{"compound": "(100) surface of molybdenum, initially bare, with 7.6 fluorine atoms added per square nanometer", "system": "recoil ejection of MoF from the surface, outward kick normal to the surface on all of MoF including shared ligands, 9 Mo-Mo, 1 Mo-F, 1 F-Mo bonds to the surface, Mo 1.52 Å below the highest atom, A = 0.79 nm², T = 0 K", "method": "r2SCAN molecular dynamics", "remark": "not checked against measurements", "residual outward E_trans of escaped MoF (est., E_recoil = 8.575 eV) [eV]": 0.41, "residual outward E_trans of escaped MoF (est., E_recoil = 8.91 eV) [eV]": 0.95, "residual outward E_trans of escaped MoF (est., E_recoil = 9.619 eV) [eV]": 1.58, "residual outward E_trans of escaped MoF (est., E_recoil = 11.21 eV) [eV]": 3.27}